| formula | symmetry | case | theory | remark | result | expt. |
|---|---|---|---|---|---|---|
| SrLa5Au6 | Cmmm | - | DFT (r2SCAN) | - | cell length a 5.327 Å; length of lattice vector b 16.05 Å; unit-cell edge length c 7.566 Å; density ρ 10.08 g/cm3; nearest-neighbor distance averaged over all atoms 3.214 Å; shortest interatomic contact 3.190 Å | - |
| ordered Ta0.625Nb0.375 | P4/mmm | - | BEEF-vdW | - | DOS within ~0.2 eV of E_F 1.476 states/eV per atom | - |
| Y2ScIrGa3Sn2 | Amm2 | - | DFT-PBEsol | - | K_0 88 GPa | - |
| Ag2CdSnS4 | Pm | substitutional phosphorus on the sulfur site (site 2 of 4), 1 in 16 | hybrid DFT (HSE06) | - | calculated width of the largest electronic gap close to E_F 0.819 eV; calculated electronic gap between occupied and empty levels 0.000 eV | - |
| Mg2Zn4S5Te | P3 | neutral zinc vacancy (next to 3 S and 1 Te), 36-atom cell, from the pure elements | DFT-PBEsol | - | defect formation enthalpy ΔH_f 3.7 eV | - |
| Au4Ag5 | I4/mmm | - | TASK | - | DOS within ~0.2 eV of E_F 0.249 states/eV per atom | - |
| α-PbO2-type magnesium fluoride(010) slab | - | 8.3 Å film | hybrid DFT (HSE06) | - | calculated band-gap energy 8.6 eV | bulk MgF2 (P42/mnm): band gap 12.2 eV |
| Zr3B4 | Immm | neutral carbon interstitial defect, 35-atom cell | vdW-DF3-opt2 | - | DOS within ~0.4 eV of E_F 0.346 states/eV per atom | - |
| LiLuPtGe | F-43m | - | hybrid DFT (HSE06) | - | mean atomic volume 17 Å3/atom | - |
| Hf4NbN5 | I4/m | - | DFT-PBEsol | - | DOS within ~0.4 eV of E_F 0.279 states/eV per atom | - |
| SrAg2InGa | Imm2 | neutral Sr vacancy, 25-atom cell | DFT (r2SCAN) | - | DOS within ~0.4 eV of E_F 0.413 states/eV per atom | - |
| ordered In0.8Ga0.2Te0.6Se0.4(11-20) slab | R-3m | 8.4 Å film | WC | - | DOS within ~0.2 eV of E_F 0.294 states/eV per atom | - |
| NaSr2InBr6 | R3 | - | DFT-PBEsol | - | calculated width of the largest electronic gap close to E_F 3.260 eV; calculated electronic gap between occupied and empty levels 3.260 eV | - |
| Cs2MgCrH6 | P-3m1 | - | DFT-PBEsol | - | K_0 19 GPa | - |
| TiCoPtAl | I-4m2 | substitutional zirconium on the titanium site, 1 in 8 | PET-MAD-S 1.6 (machine-learned potential) | - | substitutional energy 0.3 eV | - |
| BaLa2Co | R-3m | (11-20) surface, 8.1 Å film | DFT-PBEsol | - | work function φ 2.7 eV | - |
| Co5Ni4Cu2Ag | Cm | - | EAM (force field) | doubtful: the cells may differ in a second way, such as a distortion that only some of them made, so their differences needn't come from the stated change | energy relative to the composition-weighted average of Co5Ni4Cu3 and Co5Ni4Ag3 in their Cm forms 20.50 meV atom⁻¹ | - |
| CeNi2Si2(100) slab | I4/mmm | 6.0 Å film | DFT (r2SCAN) | - | DOS within ~0.2 eV of E_F 0.732 states/eV per atom; spin polarisation near the Fermi level 10.81 %; maximum local spin moment 0.977 Bohr magnetons | - |
| Ca5Mg3C16 | Fmmm | - | DFT (LDA) | doubtful: it includes the strain energy of another functional's geometry | energy relative to the composition-weighted average of MgC2 and CaC2 in their P42/mnm forms 11.57 meV atom⁻¹ | - |
| Ir3RhAl6 | P3m1 | neutral aluminum vacancy (site 3 of 6), 30-atom cell | vdW-DF2 | - | DOS within ~0.4 eV of E_F 0.472 states/eV per atom | - |
| Sc2CF2 | - | neutral scandium vacancy in a sheet, 35-atom cell | DFT-PBEsol | - | maximum local spin moment 0.143 Bohr magnetons | - |
| AsS2 | P21 | substitutional ruthenium on the sulfur site (site 8 of 8), 1 in 16 | r²SCAN+rVV10 | doubtful: the moment doesn't fit the electron count, so bands are partly filled on this k-mesh | cell spin magnetic moment 1.889 Bohr magnetons; maximum local spin moment 0.718 Bohr magnetons | - |
| Ga5N3As2 | C2 | - | hybrid DFT (HSE06) | - | mean atomic volume 15 Å3/atom | - |
| ordered InP0.25As0.5Sb0.25(100) slab | I-42m | 15.4 Å film | r²SCAN+D3(BJ) | - | calculated band-gap energy 0.0 eV | - |